DFT results

r2SCANh predicts that neutral V(N) in GaNTi2 (space group P63/mmc, no. 194) (N-rich conditions) has an E_form of 5.1 eV.

r2SCAN+rVV10 predicts that neutral V(Mg) in CdMgTe2 (space group P-4m2, no. 115) (Mg-rich conditions) has an E_form of 4.2 eV.